Calculated properties

Compound; Symmetry; System; Method; Remark; Result
HfZrO4; Pc; Sc on Hf's site next to Y on Zr's site, polar orthorhombic phase, Hf and Zr in alternate (001) planes, charge 0; DFT (r2SCAN); such values missed their lab check; "O 1s XPS binding energy shift from the pristine host (initial-state approximation, one atom 1.1 Å away from the defect center) -0.46 eV; O 1s XPS binding energy shift from the pristine host (initial-state approximation, one atom 1.7 Å away from the defect center) 2.76 eV; O 1s XPS binding energy shift from the pristine host (initial-state approximation, one atom 1.8 Å away from the defect center) 2.68 eV; O 1s XPS binding energy shift from the pristine host (initial-state approximation, one atom 2.7 Å away from the defect center) -0.11 eV; initial-state O 1s core-level binding-energy shift relative to the perfect crystal (single atom 2.8 Å from the defect center, lower value of the 2 inequivalent sites at that distance) -0.32 eV; initial-state ΔEB(O 1s) w.r.t. perfect crystal (one atom at r = 2.8 Å from defect center, higher-valued of 2 site types at this r) -0.17 eV"
m-HfO2; -; nearest-neighbor Li_i–Ca_Hf pair, defect charge of -1; DFT (r2SCAN); such values missed their lab check; "initial-state O 1s core-level binding-energy shift relative to the perfect crystal (single atom 1.8 Å from the defect center, lower value of the 2 inequivalent sites at that distance) -0.70 eV; initial-state ΔEB(O 1s) w.r.t. perfect crystal (one atom at r = 1.8 Å from defect center, higher-valued of 2 site types at this r) -0.59 eV; O 1s XPS binding energy shift from the pristine host (initial-state approximation, one atom 2.0 Å away from the defect center) -0.49 eV; O 1s XPS binding energy shift from the pristine host (initial-state approximation, one atom 2.4 Å away from the defect center) -0.59 eV; initial-state O 1s core-level binding-energy shift relative to the perfect crystal (single atom 2.9 Å from the defect center, lower value of the 2 inequivalent sites at that distance) -0.60 eV; initial-state O 1s core-level binding energy shift relative to the pristine crystal, averaged over 2 atoms at 2.9 Å from the defect center (higher value of 2 inequivalent site types at that distance) -0.03 eV"